At the PET-OMat-S (machine-learned potential) level, rhombohedral Mn$_2$CuCdSb$_2$ (space group R3m, No. 160) shows a c$_{44}$ of 6.58 GPa.